DFT results

ZrW2Se8 [P-3m1] / GFN1-xTB (tight binding) / theoretical energy gap 0.69 eV